| crystal | case | functional | remark | electronic reaction energy [eV] | reaction free energy with each gas at 1 bar (200 °C) [eV] | reaction free energy with each gas at 1 bar (300 °C) [eV] | reaction free energy with each gas at 1 bar (400 °C) [eV] |
|---|---|---|---|---|---|---|---|
| the reaction RuOF4(g) + 4/3 BH3(g) → Ru(s) + 4/3 BF3(g) + H2(g) + H2O(g) | - | rev-vdW-DF2 | this method missed its lab check, putting depositions too far uphill | -10.26 | -10.65 | -10.76 | -10.86 |
| reaction MoO2(acac)2(g) + 6 SiH(CH3)3(g) → Mo(s) + 6 Si(CH3)3(OH)(g) + 5/2 CHCCCH(g) + 9/2 H2(g) | acac: acetylacetonate | optB88-vdW//rev-vdW-DF2 | this method missed its lab check, putting depositions too far uphill | 6.83 | 1.53 | 0.57 | -0.40 |
| the reaction Rh(Me-amd)(CO)2(g) + NH3(g) → Rh(s) + 3 HCN(g) + 2 CO(g) + 5/2 H2(g) + CH4(g) | Me-amd: N,N'-dimethylacetamidinate | optB88-vdW//rev-vdW-DF2 | this method missed its lab check, putting depositions too far uphill | 5.70 | 0.52 | -0.37 | -1.26 |
| the reaction Ir(EtCp)(chd)(g) + 9/4 (CH3)3CNH2(g) → Ir(s) + 79/8 C2H4(g) + 9/4 HCN(g) | chd: 1,3-cyclohexadiene | optB88-vdW//rev-vdW-DF2 | this method missed its lab check, putting depositions too far uphill | 9.79 | 1.71 | 0.22 | -1.25 |